## hexagonal lanthanum sesquioxide (space group P3̄m1, #164), diffusion of lanthanum-site indium via lanthanum vacancies, triply negative
HSE06 results
migration barrier (within the (0 0 1) plane): 1.57 eV
top of the highest hop in which the guest moves: 1.30 eV